According to CCSD(T)//PBE0-D3(BJ), the gas-phase reaction SnCl4 + H2O → SnCl3(OH) + HCl (remark: not checked against measurements; the barrier from the reactants' complex may be much higher) has a H_TS − ΣH(separated reactants) at 298 K, one step of 66.7 kJ mol⁻¹.
According to r2SCAN-D4//ωB97X-D3(BJ), the gas-phase ligand-exchange reaction Al(CH3)2Cl + SiCl4 → Al(CH3)Cl2 + SiCl3CH3 (remark: not checked against measurements) has a ΔH‡ (298 K, singlet path, vs. separated reactants) of 81.8 kJ mol⁻¹.
At the ωB97M-V//ωB97X-D3(BJ) level, the gas-phase ligand exchange Ni(CH2CHCH2)Cp + Si2H6 → NiHCp + CH2CHCH2SiH2SiH3 (remark: not checked against measurements; the saddle lies below the separated products; part of the path wasn't followed, so the barrier may be higher) shows a ΔH‡ (298 K, singlet path, vs. separated reactants) of 89.9 kJ mol⁻¹.
At the r2SCAN+rVV10//PBE0-D3(BJ) level, the gas-phase reaction AlH2F → AlH + HF (remark: the same calculation in ωB97M-V missed its lab check on main-group barriers; the saddle lies below the separated products) shows an enthalpy barrier at 298 K for one step of 320.8 kJ mol⁻¹.
According to ωB97M(2)//PBE0-D3(BJ), the gas-phase reaction Al(N(CH3)2)2F → AlH(N(CH3)2)F + CH3NCH2 (remark: the same calculation in ωB97M-V missed its lab check on main-group barriers) has an enthalpy barrier at 298 K for one step of 179.2 kJ mol⁻¹.
According to r2SCAN-D4//PBE0-D3(BJ), the gas-phase reaction InH2(OiPr) → InH + iPrOH (remark: not checked against measurements) has a one-step enthalpic barrier at 298 K of 162.2 kJ mol⁻¹.
At the r2SCAN-D4//ωB97X-D3(BJ) level, the gas-phase oxidative addition CoCp(CO) + HI → CoHCpI(CO) (remark: the same calculation in ωB97M-V missed its lab check on activation energies) shows a ΔH‡(298 K) relative to separated reactants on the triplet surface of -36.6 kJ mol⁻¹.
At the ωB97M-V//ωB97X-D3(BJ) level, the gas-phase oxidative addition Rh(acac) + NH3 → RhH(acac)(NH2) (acac: acetylacetonate) (remark: this method missed its lab check on activation energies; a ground state's spin is unsure) shows a ΔH‡ (298 K, singlet path, vs. separated reactants) of 3.0 kJ mol⁻¹.